First-principles data

VRuGa (space group I4mm) by MACE-MPA-0 (machine-learned potential) -> Hill-averaged shear modulus GH 67.48 GPa, Young's modulus (Voigt–Reuss–Hill average) 182.0 GPa, second-order elastic constant C11 233.3 GPa, second-order elastic constant C12 178.7 GPa, second-order elastic constant C13 177.8 GPa, second-order elastic constant C33 271.2 GPa
Ba₃Mg₂As₄ (space group C2/m) by PET-OMAD-S+D3(BJ) (machine-learned potential) -> Hill-averaged shear modulus GH 27.16 GPa, Young's modulus (Voigt–Reuss–Hill average) 67.85 GPa, ν (Hill average) 0.249, polycrystalline P-wave velocity 3.987 km s⁻¹, aggregate shear-wave velocity VS 2.305 km s⁻¹, Debye temperature derived from elastic moduli 252.6 K
Cd₂Zn₅S₄Se₃ (space group R3m) by Stillinger-Weber (force field) -> Hill-averaged shear modulus GH 34.18 GPa, Young's modulus (Voigt–Reuss–Hill average) 88.83 GPa, second-order elastic constant C11 120.1 GPa, second-order elastic constant C12 51.43 GPa, second-order elastic constant C13 48.12 GPa, second-order elastic constant C33 129.2 GPa
CsKZn₂P₂ (space group P3̄m1) by PET-OMat-S (machine-learned potential) -> Hill-averaged shear modulus GH 22.96 GPa, Young's modulus (Voigt–Reuss–Hill average) 56.56 GPa, second-order elastic constant C11 100.2 GPa, second-order elastic constant C12 28.03 GPa, second-order elastic constant C13 9.58 GPa, second-order elastic constant C33 48.13 GPa
Mg2In3 (space group R-3m) by PET-OMat-S (machine-learned potential) -> Hill-averaged shear modulus GH 16.18 GPa, Young's modulus (Voigt–Reuss–Hill average) 42.40 GPa, second-order elastic constant C11 61.23 GPa, second-order elastic constant C12 30.54 GPa, second-order elastic constant C13 17.00 GPa, second-order elastic constant C33 83.60 GPa
SrMgAl (space group P4/nmm) by PET-OMAD-S (machine-learned potential) -> Hill-averaged shear modulus GH 16.95 GPa, Young's modulus (Voigt–Reuss–Hill average) 43.03 GPa, second-order elastic constant C11 46.20 GPa, second-order elastic constant C12 20.67 GPa, second-order elastic constant C13 25.60 GPa, second-order elastic constant C33 43.36 GPa
TaRhNi (space group P6₃/mmc) by DFT (PBEsol) -> Hill-averaged shear modulus GH 89.78 GPa, Young's modulus (Voigt–Reuss–Hill average) 241.9 GPa, second-order elastic constant C11 417.1 GPa, second-order elastic constant C12 257.6 GPa, second-order elastic constant C13 131.1 GPa, second-order elastic constant C33 503.7 GPa
Cd₆S₃Se₂Te (space group P4̄m2) by PET-OMat-S (machine-learned potential) -> Hill-averaged shear modulus GH 15.04 GPa, Young's modulus (Voigt–Reuss–Hill average) 40.70 GPa, second-order elastic constant C11 72.66 GPa, second-order elastic constant C12 26.46 GPa, second-order elastic constant C13 40.22 GPa, second-order elastic constant C33 57.70 GPa
PbSc₂GeO₆ (space group R3) by MACE-MPA-0 (machine-learned potential) -> Hill-averaged shear modulus GH 54.40 GPa, Young's modulus (Voigt–Reuss–Hill average) 144.2 GPa, second-order elastic constant C11 233.0 GPa, second-order elastic constant C12 115.2 GPa, second-order elastic constant C13 86.26 GPa, second-order elastic constant C33 203.2 GPa
InGa₅P₄As₂ (space group P3m1) by GFN1-xTB (tight binding) -> Hill-averaged shear modulus GH 33.46 GPa, Young's modulus (Voigt–Reuss–Hill average) 85.86 GPa, second-order elastic constant C11 114.9 GPa, second-order elastic constant C12 42.41 GPa, second-order elastic constant C13 37.06 GPa, second-order elastic constant C33 131.3 GPa
ScTaO₄ (space group C2/m) by MACE-MPA-0 (machine-learned potential) -> Hill-averaged shear modulus GH 56.58 GPa, Young's modulus (Voigt–Reuss–Hill average) 151.7 GPa, ν (Hill average) 0.341, polycrystalline P-wave velocity 6.399 km s⁻¹, aggregate shear-wave velocity VS 3.147 km s⁻¹, Debye temperature derived from elastic moduli 436.0 K
Pd₂Cd₅Cu (space group Cmmm) by PET-OMat-S (machine-learned potential) (remark: doubtful: it relaxed to a cell whose proportions differ from the given one's by over 8%) -> Hill-averaged shear modulus GH 21.22 GPa, Young's modulus (Voigt–Reuss–Hill average) 59.00 GPa, ν (Hill average) 0.390, polycrystalline P-wave velocity 3.508 km s⁻¹, aggregate shear-wave velocity VS 1.490 km s⁻¹, Debye temperature derived from elastic moduli 190.6 K
LiAlSiO₄ (space group I4̄) by DFT (PBEsol) -> Hill-averaged shear modulus GH 39.50 GPa, Young's modulus (Voigt–Reuss–Hill average) 98.51 GPa, second-order elastic constant C11 102.0 GPa, second-order elastic constant C12 28.33 GPa, second-order elastic constant C13 56.30 GPa
Fr3CsBr4Cl4 (space group Amm2) by HSE06 hybrid DFT -> Hill-averaged shear modulus GH 2.81 GPa, Young's modulus (Voigt–Reuss–Hill average) 7.49 GPa, maximum phonon frequency at Γ (simulation cell) 258.8 cm⁻¹, E_mix (ref. FrBrCl and CsBrCl, both C2/m) 0.458 meV/atom, ν (Hill average) 0.331, polycrystalline P-wave velocity 1.706 km s⁻¹
BaSr₃Sn₄O₁₂ (space group P4/mmm) by MACE-MPA-0 (machine-learned potential) -> Hill-averaged shear modulus GH 84.99 GPa, Young's modulus (Voigt–Reuss–Hill average) 211.4 GPa, second-order elastic constant C11 265.7 GPa, second-order elastic constant C12 74.70 GPa, second-order elastic constant C13 72.75 GPa, second-order elastic constant C33 265.3 GPa
NbPt (space group P4/mmm) by PET-OMat-S (machine-learned potential) -> Hill-averaged shear modulus GH 114.8 GPa, Young's modulus (Voigt–Reuss–Hill average) 293.8 GPa, second-order elastic constant C11 445.2 GPa, second-order elastic constant C12 70.97 GPa, second-order elastic constant C13 142.3 GPa, second-order elastic constant C33 404.9 GPa
KLiTlSb (space group R3m) by PET-OMat-S (machine-learned potential) -> Hill-averaged shear modulus GH 7.91 GPa, Young's modulus (Voigt–Reuss–Hill average) 19.99 GPa, second-order elastic constant C11 35.79 GPa, second-order elastic constant C12 11.05 GPa, second-order elastic constant C13 7.91 GPa, second-order elastic constant C33 14.74 GPa
SrBa₂PbTeSe₃ (space group Pm) by DFT (PBEsol) -> Hill-averaged shear modulus GH 22.53 GPa, Young's modulus (Voigt–Reuss–Hill average) 57.23 GPa, ν (Hill average) 0.270, polycrystalline P-wave velocity 3.520 km s⁻¹, aggregate shear-wave velocity VS 1.975 km s⁻¹
CdHg2Zn2Se5 (space group R3m) by SevenNet-0 (machine-learned potential) -> Hill-averaged shear modulus GH 14.05 GPa, Young's modulus (Voigt–Reuss–Hill average) 38.28 GPa, second-order elastic constant C11 68.50 GPa, second-order elastic constant C12 36.12 GPa, second-order elastic constant C13 32.94 GPa, second-order elastic constant C33 76.89 GPa
GaVO4 (space group I41/a) by DFT (PBEsol) -> Hill-averaged shear modulus GH 26.36 GPa, Young's modulus (Voigt–Reuss–Hill average) 66.18 GPa, second-order elastic constant C11 168.7 GPa, second-order elastic constant C12 100.6 GPa, second-order elastic constant C13 31.30 GPa
ordered Ta₁.₅Nb₁.₅C₂ (space group Amm2) by PET-OMat-S (machine-learned potential) -> Hill-averaged shear modulus GH 106.2 GPa, Young's modulus (Voigt–Reuss–Hill average) 279.8 GPa, maximum phonon frequency at Γ (simulation cell) 531.7 cm⁻¹, E_mix (ref. Nb₃C₂ and Ta₃C₂, both P4/mbm) 1.905 meV/atom, ν (Hill average) 0.317, polycrystalline P-wave velocity 5.811 km s⁻¹
In₂SnSe (space group I4̄2d) by DFT (PBEsol) -> Hill-averaged shear modulus GH 15.66 GPa, Young's modulus (Voigt–Reuss–Hill average) 41.50 GPa, second-order elastic constant C11 51.13 GPa, second-order elastic constant C12 34.15 GPa, second-order elastic constant C13 32.71 GPa, second-order elastic constant C33 54.83 GPa
Cd₂B (space group P3̄m1) by PET-OMat-S (machine-learned potential) -> Hill-averaged shear modulus GH 19.20 GPa, Young's modulus (Voigt–Reuss–Hill average) 52.77 GPa, second-order elastic constant C11 130.8 GPa, second-order elastic constant C12 54.37 GPa, second-order elastic constant C13 55.24 GPa, second-order elastic constant C33 71.18 GPa
In₂GaAlSb₄ (space group I4̄) by PET-OMat-S+D3(BJ) (machine-learned potential) -> Hill-averaged shear modulus GH 22.42 GPa, Young's modulus (Voigt–Reuss–Hill average) 57.89 GPa, second-order elastic constant C11 65.26 GPa, second-order elastic constant C12 36.42 GPa, second-order elastic constant C13 36.50 GPa, second-order elastic constant C33 65.69 GPa
ordered Sr₀.₅Ca₀.₅O (space group I4₁/amd) by optB88-vdW -> Hill-averaged shear modulus GH 69.52 GPa, Young's modulus (Voigt–Reuss–Hill average) 170.1 GPa, second-order elastic constant C11 201.8 GPa, second-order elastic constant C12 49.68 GPa, second-order elastic constant C13 52.33 GPa
Au₂ZnGeTe₄ (space group I4̄2m) by PET-MAD-S 1.6 (machine-learned potential) -> Hill-averaged shear modulus GH 15.46 GPa, Young's modulus (Voigt–Reuss–Hill average) 42.10 GPa, second-order elastic constant C11 61.63 GPa, second-order elastic constant C12 44.19 GPa, second-order elastic constant C13 44.73 GPa, second-order elastic constant C33 66.39 GPa
TiVSn₂O₈ (space group Immm) by DFT (PBEsol) -> Hill-averaged shear modulus GH 101.8 GPa, Young's modulus (Voigt–Reuss–Hill average) 263.9 GPa, maximum phonon frequency at Γ (simulation cell) 761.0 cm⁻¹, highest spin magnetic moment among all atomic sites 0.821 μB, ν (Hill average) 0.296, polycrystalline P-wave velocity 7.793 km s⁻¹
ScNbO₄ (space group C2/m) by PET-OMAD-S (machine-learned potential) -> Hill-averaged shear modulus GH 49.72 GPa, Young's modulus (Voigt–Reuss–Hill average) 134.9 GPa, relative energy vs. the P2/c polymorph 13.63 meV/atom, ν (Hill average) 0.356, polycrystalline P-wave velocity 7.361 km s⁻¹, aggregate shear-wave velocity VS 3.479 km s⁻¹
CrTiCoSi (space group F4̄3m) by SevenNet-0 (machine-learned potential) -> Hill-averaged shear modulus GH 44.09 GPa, Young's modulus (Voigt–Reuss–Hill average) 124.0 GPa, second-order elastic constant C11 271.1 GPa, second-order elastic constant C12 194.7 GPa, second-order elastic constant C44 48.50 GPa, ν (Hill average) 0.406
Cs₃RbNi₂O₄ (space group Amm2) by PET-OMat-S (machine-learned potential) -> Hill-averaged shear modulus GH 8.91 GPa, Young's modulus (Voigt–Reuss–Hill average) 23.73 GPa, maximum phonon frequency at Γ (simulation cell) 761.5 cm⁻¹, E_mix (ref. Cs₂NiO₂ and Rb₂NiO₂, both I4/mmm) 5.636 meV/atom, ν (Hill average) 0.332, polycrystalline P-wave velocity 2.906 km s⁻¹
CdHgZn2S4 (space group Amm2) by PET-OMat-S (machine-learned potential) -> Hill-averaged shear modulus GH 24.21 GPa, Young's modulus (Voigt–Reuss–Hill average) 63.91 GPa, ν (Hill average) 0.320, polycrystalline P-wave velocity 4.225 km s⁻¹, aggregate shear-wave velocity VS 2.174 km s⁻¹, Debye temperature derived from elastic moduli 254.2 K
RbAgF₂ (space group R3̄m) by DFT (PBEsol) -> Hill-averaged shear modulus GH 3.33 GPa, Young's modulus (Voigt–Reuss–Hill average) 9.41 GPa, second-order elastic constant C11 17.25 GPa, second-order elastic constant C12 11.60 GPa, second-order elastic constant C13 20.42 GPa